Calculated properties

crystal	space group	case	theory	average electron effective mass [m0]
orthorhombic Mg2CdS3	Fdd2, No. 43	-	r2SCAN, without spin-orbit coupling, over all directions	0.27
trigonal AlGeTe3	P-31m, No. 162	carriers: electrons	HSE06 with spin-orbit coupling where it matters, over all directions	0.45
monoclinic Ba2ZnO3	C2/c, No. 15	-	HSE06 with spin-orbit coupling where it matters, over all directions	0.37
monoclinic Ag2InGaO4	P2/m, No. 10	-	r2SCAN, without spin-orbit coupling, over all directions	0.34
monoclinic SrMg2Ga2N4	Cm, No. 8	-	HSE06 with spin-orbit coupling where it matters, over all directions	0.24
orthorhombic Rb2TiP2	Ibam, No. 72	-	r2SCAN meta-GGA	2.25
orthorhombic Sr2Pr2NiCrO8	Amm2, No. 38	-	r2SCAN+rVV10	4.40
monoclinic CdGa4Sb4Se	Cm, No. 8	-	r2SCAN+rVV10	0.05
orthorhombic MgZnO2	Pna2_1, No. 33	-	HSE06 with spin-orbit coupling where it matters, over all directions	0.33
tetragonal Sr16Rh8Ta7SbO48	I4/m, No. 87	-	r2SCAN, without spin-orbit coupling, over all directions	0.67
monoclinic Ca2(O2)F2	C2/m, No. 12	-	r2SCAN+rVV10	1.47
InAsS4	I-4	-	r2SCAN+rVV10, without spin-orbit coupling, over all directions	0.87